r2SCAN meta-GGA run on chalcopyrite copper indium disulfide in I-42d, Fe substitutional on In, sublattice concentration 1/8 finished: substitutional energy = 0.63 eV
r2SCAN meta-GGA run on RuMnBaP2(100) surface in I-4m2, 3.9 Å thick finished: E_vac − EF = 4.07 eV
WC run on CdHgZnSe3 in P3m1, neutral Se-on-Hg antisite (site 1 of 2), 36-atom cell, from the pure elements (remark: doubtful: it includes the strain energy of another functional's geometry) finished: ΔEf = 1.69 eV
r2SCAN+rVV10 run on Sn2Ge3SeTe4 in Cm, neutral Te vacancy (site 3 of 4), 30-atom host supercell finished: average nearest-neighbor outward relaxation at the defect site = -0.185 Å, largest displacement of a host atom = 0.413 Å
HSE12s run on ordered Ta0.1Nb0.9 in P4/mmm finished: computed Eg = 0.00 eV
HSE06 hybrid DFT run on CuPt2Mo4Nb in P-4m2, neutral Nb on the Pt site, supercell size: 32 atoms, reference: pure elements (remark: doubtful: it includes the strain energy of another functional's geometry) finished: ΔEf = 1.04 eV
HSE06 hybrid DFT run on ZrV2 in P63/mmc, (10-10) surface, 8.9 Å film finished: electronic density of states near the Fermi level (within about 0.2 eV) = 1.003 states/eV per atom
r2SCAN+rVV10 run on HfZrCu6 in Pmm2, Au substituting for Cu (site 3 of 4), 1 in 24 finished: substitutional energy = -0.55 eV